Simulation summary

| formula | space group | case | theory | maximum site-projected spin moment [Bohr magnetons] |
|---|---|---|---|---|
| LiMg$_6$CrO$_8$ | P4/mmm | - | r²SCAN | 2.840 |
| La$_2$FeGaO$_6$ | R$\bar{3}$ | on the lattice of La2FeAlO6 | LDA+U | 4.315 |